First-principles data

Mg2Co3Si (space group R-3m, #166) / r2SCAN / electrons per atom (filled shells, Co 3d): 7.9 / band centre from the Fermi level (filled shells, Co 3d): -2.53 eV / electrons per atom (filled shells, Si 3p): 3.5 / band centre from the Fermi level (filled shells, Si 3p): -4.34 eV
Fe2Ni6Ga (space group C2/m, #12) / r2SCAN / electrons per atom (filled shells, Fe 3d): 6.6 / band centre from the Fermi level (filled shells, Fe 3d): -3.51 eV / electrons per atom (filled shells, Ni 3d): 8.8 / band centre from the Fermi level (filled shells, Ni 3d): -2.33 eV / electrons per atom (filled shells, Ga 4s): 1.3 / band centre from the Fermi level (filled shells, Ga 4s): -7.89 eV